First-principles data

According to GGA-PBEsol, tetragonal SrCuAlN (#129) (remark: doubtful) has a density of states within about 0.4 eV of the Fermi level of 0.296 states/eV per atom.
According to GGA-PBEsol, tetragonal AgCu$_{2}$InBi$_{2}$ (#115) has a formation energy of 0.1 eV/atom.